First-principles data

TASK on r²SCAN geometries run on AlN (P63mc) with S on 1.39% of the N sites (6.7×10²⁰ cm⁻³), periodic array of neutral dopants, at the undoped r2SCAN lattice, site symmetry m, no spin-orbit coupling (remark: not checked against measurements) finished: doped-to-undoped conduction band velocity ratio at the filling level for one electron per dopant, corrected for supercell band folding = 0.92, unfolded conduction band (CB) weight at the Fermi level for an electron density equal to the dopant density = 81 %, projection of the conduction band onto S atoms at the Fermi energy for one electron per dopant atom = 1.6 %, fraction of the conduction band on the replaced host atom prior to doping, at the filling level for one electron per dopant = 0.8 %
LAK on r²SCAN+rVV10 geometries run on sulfur-doped 2H-MoTe₂ (P63/mmc) at a doping level of 5.4×10²⁰ atoms/cm³ (2.08% Te-site substitution), layered bulk, periodic dopants (q = 0), undoped r2SCAN+rVV10 cell, w/o SOC (remark: not checked against measurements) finished: doped-to-undoped conduction band velocity ratio at the filling level for one electron per dopant, corrected for supercell band folding = 0.98, unfolded conduction band (CB) weight at the Fermi level for an electron density equal to the dopant density = 93 %, projection of the conduction band onto S atoms at the Fermi energy for one electron per dopant atom = 0.4 %, fraction of the conduction band on the replaced host atom prior to doping, at the filling level for one electron per dopant = 0.5 %